Calculated properties

neutral C atom interacting with a neutral Y atom in vacuum, lowest electronic state found, head-on collision, by centre-of-mass energy
functional: scalar-relativistic LDA
remark: not checked against measurements
apsis of the collision at 1 eV: 1.373 Å
apsis of the collision at 3 eV: 1.319 Å
apsis of the collision at 10 eV: 1.196 Å
apsis of the collision at 30 eV: 1.029 Å
apsis of the collision at 100 eV: 0.812 Å
apsis of the collision at 300 eV: 0.601 Å

neutral Cd atom interacting with a neutral I atom in vacuum, lowest electronic state found, head-on collision, by centre-of-mass energy
functional: scalar-relativistic PBE0
remark: not checked against measurements
apsis of the collision at 1 eV: 2.127 Å
apsis of the collision at 3 eV: 2.003 Å
apsis of the collision at 10 eV: 1.784 Å
apsis of the collision at 30 eV: 1.531 Å
apsis of the collision at 100 eV: 1.242 Å
apsis of the collision at 300 eV: 0.995 Å